Calculated properties

At the r2SCAN+rVV10 level, the band of the antisymmetric deformation of SiH3 bonded to O (one mode per cell) at the reacting site before the step O-H* + O-SiH3* → (O)2SiH2* + H2 (earlier: SiH3(NiPr2) binds at O-H and loses NiPr2 as HNiPr2) on a-InGaZnO4 terminated by OH at an areal density of 6.9 nm⁻² (in-plane cell area of 1.2 nm²) (remark: not checked against measurements; one small patch, and a learned potential made the glass) shows an IIR per cell (E ⊥ surface) of 1.8 km/mol.
At the r2SCAN+rVV10 on rescaled PBEsol geometries level, a (901)-oriented surface of W (Im-3m) (vicinal to (100), no surface reconstruction) (remark: not checked against measurements) shows a specific surface energy of 4.68 J/m^2. Experiment gives W (Im-3m) a mean surface energy of 2.9 J/m².
According to harmonic transition-state theory on r2SCAN+rVV10//rev-vdW-DF2, Si3H8* → SiH3SiH2SiH2* + H* on I-precovered, Si-terminated tetragonal MoSi2(112) (5.6 I/nm²) (in-plane cell area 1.24 nm²) (remark: the same calculation in rev-vdW-DF2 missed its lab check on clean surfaces' barriers; the barrier may be far too high, as the path may not begin at the reactant's lowest pose; the surface itself rearranges; the layer rearranges into a higher form than its reference, and a lower one may exist; the search may have missed a lower arrangement of the layer) has a base-10 logarithm of the reaction probability per incident gas molecule at 300 °C, if not blocked by the layer of -10.6.
At the RPBE on rescaled r2SCAN geometries level, a free-standing 1.03 nm diameter [2-1-10] nanowire of Ti (P63/mmc) (14 atoms per repeat) (remark: this method missed its lab check on elements' work functions) shows a work function of 3.61 eV.
At the HISS level, Pd substituting for Zr (Pd_Zr) in baddeleyite (ZrO2) (total spin moment of 1 μB in the +1 charge state and 0 μB in the 0 charge state) (remark: the same atoms are lower as another defect; such values missed their lab check) shows a vertical photoluminescence energy for electron capture at charge +1 of 3.81 eV.
At the HSE06 + transition-state theory with r2SCAN prefactors level, interstitial H in amorphous In-W oxide (In:W = 14:1) (156-atom sample no. 3) (remark: a learned potential made the glass; the activation energy is too high, to judge by measurements on In-Ga-Zn oxides) shows a lg(D / cm² s⁻¹) at 100 °C for q = +1 of -19.0, a lg(D / cm² s⁻¹) at 200 °C for q = +1 of -15.4, a lg(D / cm² s⁻¹) at 300 °C for q = +1 of -13.1 and a lg(D / cm² s⁻¹) at 400 °C for q = +1 of -11.4.
At the RPBE//r2SCAN+rVV10 level, the reaction O-AlMe(OH)* + H2O → O-Al(OH)2* + CH4 (co-reactant's ligand exchange; following O-H* + AlMe3 → O-AlMe2* + CH4 and then O-AlMe2* + H2O → O-AlMe(OH)* + CH4; the grafted Al is bonded to one O and one OH of the surface) on α-cristobalite SiO2(101) slab with 4.9 single Si–OH groups per square nanometer of surface (in-plane supercell area of 1.63 nm²) (remark: r2SCAN+rVV10 missed its lab check on barriers) shows a reaction barrier with respect to the adsorbed initial state of 1.35 eV, a TS energy relative to isolated reactants of 0.61 eV and an activation barrier for the reverse reaction, starting from the adsorbed products of 1.77 eV.
At the ωB97M-V/SMD//B3LYP-D4 level, the aqueous cleavage of the Si-Si bond of Si(OH)3-Si(SiH3)3 (a cluster model of silicon) by HF2⁻ (3 further explicit waters, etchant at 1 mol/L, associative path) (remark: this method missed its lab check) shows an Eel(product complex) − Eel(separated reactants) of -163.4 kJ/mol.
According to LDA, a parallel bilayer of CdI2-type ZnBr2 on ZrSe2 sliding from AbC AbC to AbC BcA stacking (stacking order: bottom → top, anions: uppercase, in-plane lattices: strained to match) (remark: not checked against measurements; rough, as the gap is nearly or fully closed; the LDA lacks long-range dispersion) has an E_bind in the AbC AbC stacking of 10.30 meV Å⁻².
According to r2SCAN+rVV10, the band of the Mo-O stretch of O bonded to Mo (one mode per cell) at the reacting site after the step MoO2Cl* → MoO2* + Cl* (earlier: MoO2Cl2 dissociates at its bond to Cl) on clean (0001) surface of ruthenium (in-plane cell area of 1.0 nm²) (remark: the product may have lower forms) has an average interatomic distance in the bonds that stretch of 1.699 Å and a longitudinal Cartesian force constant between the bonded atoms of 44.1 eV/Å².
At the r2SCAN level, Pca2₁ HfO2 with Sr on 6.25% and Mo on 6.25% of the cation sites (zero stress, single Hf28Sr2Mo2O64 SQS, single domain, axis 1 ∥ long axis, axis 3 ∥ P (fluorite reference)) (remark: not checked against measurements) shows a C11 of 266 GPa, a C22 of 360 GPa, a C33 of 363 GPa, a C23 of 115 GPa, a C13 of 76 GPa and a C12 of 97 GPa.
At the ωB97M-V//ωB97X-D3(BJ) level, gaseous Re(SiCl3)Cl4 shows a multiplicity of the most stable spin state of 3.
According to r2SCAN, a Ga atom (bonded to 5 O; to 4 O without the defect; 3.77 Å from the defect) at interstitial H (charge -1; as H on metal; nearest metals Ga at 1.6 Å, Ga at 1.8 Å, Zn at 2.8 Å, Ga at 3.1 Å and In at 3.2 Å) in amorphous In-Ga-Zn-O (In:Ga:Zn = 1:4:1) (remark: such values missed their lab check; a learned potential made the glass; usually not the lowest form at this charge) has a ⁷¹Ga NMR quadrupolar coupling parameter C_Q of -11.4 MHz and a η (EFG) of 0.67.
At the HSE06 ΔSCF on r2SCAN+rVV10 geometries level, a surface Ge atom (bonded to 3 Ge, and to Cl of the adsorbate; 0.6 Å below the adsorbate-free surface's top heavy atom) beside intact adsorbed BCl3 on unpassivated germanium (100) in the p(2×2) tilted-dimer structure (at a coverage of 0.78/nm²) (remark: its lab check passed, but had no case like this; partly dissociated, with a bond stretched by over 18%; a 3p hole stands in for the 3d one; at best metastable, as a reacted form is lower) shows a Ge 3d5/2 core-level binding energy (CLBE, from the surface's pre-adsorption vacuum level, aligned to one measured peak) of 34.22 eV and a Ge 3d5/2 binding energy shift relative to the substrate peak of 0.40 eV.
At the optB88-vdW//rev-vdW-DF2 level, Si3H8* → SiH3SiHSiH3* + H* on F-precovered, Si-terminated TaSi2(10-12) (15.7 F/nm²) (in-plane cell area 1.53 nm²) (remark: the same calculation in rev-vdW-DF2 missed its lab check on clean surfaces' barriers; the layer has a lower arrangement that the search missed; the surface itself rearranges; counts from the reactant's rearranged layer; the top may be too high, as its layer is in a higher form than the reactant's; the search may have missed a lower arrangement of the layer; may include a further rebuilding of the surface; it binds differently on the clean surface) shows a transition-state destabilisation relative to the clean surface, both energies referenced to the gas (positive = less stable) of 1.39 eV.
According to r2SCAN, the H–Mg complex (H_i–Mg_Sc) in C-type Sc2O3 (ground-state configuration in each charge state) (remark: the pair may not be bound; its two charges lie on unlike sites or axes; not checked against measurements) has a (0/2-) defect level above the top of the valence band of 3.32 eV, a pressure coefficient of the (0/-2) transition level relative to the valence band maximum of 10 meV/GPa and a pressure coefficient of the depth of the (0/-2) charge transition level below the conduction band edge of -1 meV/GPa.
At the binary-encounter-Bethe (BEB) theory on G0W0 levels//ωB97X-D3(BJ) level, gaseous GaHBr (name: bromohydridogallium) (remark: not checked against measurements) shows a total EI cross section (70 eV) of 8.18 Å², a total EI cross section (100 eV) of 7.69 Å², a total EI cross section (200 eV) of 5.97 Å², a total EI cross section (500 eV) of 3.60 Å² and a total EI cross section (1000 eV) of 2.25 Å².
At the level of a mean-field microkinetic model on rev-vdW-DF2 (worse than guessing on published processes), thermal ALD of CoSi2 on Si-terminated CoSi2(111) from CoCp(CO)2, then SiHCl3, then H2 (doses: 10 Pa for 2 s then 100 Pa for 10 s then 100 Pa for 10 s, with 5 s purges) (remark: this model missed its lab check; growth from the precursor alone may be false; the model has no sink for the precursor's carbon, so any that stays limits growth; saturation is unsure, as dense layers rebuild the surface; self-limited growth, off the film's composition, with solid C favoured) shows a net growth per cycle (GPC) of Si at 300 °C of 2.6 atoms/nm².
According to G0W0@ωB97X-D3(BJ)//ωB97X-D3(BJ), gaseous PMe2(NiPr2) (name: (diisopropylamino)dimethylphosphine) has an electron binding energy of occupied level 13, numbered downward from the highest with degenerate levels taken together of 15.7 eV, an electron binding energy of occupied level 14, numbered downward from the highest with degenerate levels taken together of 16.3 eV, an electron binding energy of occupied level 15, numbered downward from the highest with degenerate levels taken together of 17.1 eV, an electron binding energy of occupied level 16, numbered downward from the highest with degenerate levels taken together of 19.2 eV and an electron binding energy of occupied level 17, numbered downward from the highest with degenerate levels taken together of 19.8 eV.
According to DD-PBE0 on HSE06 geometries, the Mg–Li complex (Mg_Al–Li_Al) in wurtzite AlN (P63mc) (charge 0, spin 3/2, about Cs symmetry, nucleus: N with 2 Al at 1.86 Å, 1 Li at 1.97 Å and 1 Mg at 2.08 Å, with the most spin) has an a_iso(¹⁴N) of 6.01 MHz, a nitrogen-14 anisotropic hyperfine parameter (A∥ − a)/2 of 11.3 MHz, a ¹⁴N nuclear quadrupole coupling constant of 5.73 MHz and a spin density integrated over the atom's Voronoi cell of 0.752 electrons.
According to r2SCAN-D4//ωB97X-D3(BJ), the gas-phase dissociation PMe2(NiPr2) → PMe2 + NiPr2 (remark: not checked against measurements) has a bond dissociation energy at 0 K of 2.56 eV.
According to r2SCAN + T-matrix and Boltzmann transport, P substituting for O (P_O) in monoclinic HfO2 (3-fold O site, q = +1, relaxed to an off-site P_i–V_O-like geometry, no phonon–carrier scattering, defect density 1e20 cm⁻³, isotropic average) (remark: this method missed its lab check on dopants that give free carriers; the defect's scattering is probably a little low; the host's anharmonic force constants fit less well than usual) has a phonon thermal conductivity at 300 K with defect-induced force-constant changes but no mass difference of 10.2 W m⁻¹ K⁻¹.
According to r2SCAN+rVV10, Pca2₁ HfO2 with Ca on 3.12% and W on 3.12% of the cation sites (relaxed lattice parameters and positions (zero stress), one Hf30CaWO64 SQS, no configurational averaging) has a mean Born dynamical charge of Ca of 2.58 e, a mean Born dynamical charge of Hf of 5.22 e, a mean Born dynamical charge of W of 6.67 e and a mean Born dynamical charge of O of -2.59 e.
According to LAK on r2SCAN geometries, an O atom (bonded to 1 In and 3 Zn; 2.85 Å from the defect) at interstitial H (charge +1; as a hydroxyl; nearest metals Zn at 2.4 Å, Zn at 2.4 Å, Zn at 2.5 Å, Zn at 2.6 Å and In at 2.8 Å) in amorphous In-Zn oxide (In:Zn = 1:2) (remark: such values missed their lab check; a learned potential made the glass) has a C_Q(¹⁷O) of 1.32 MHz.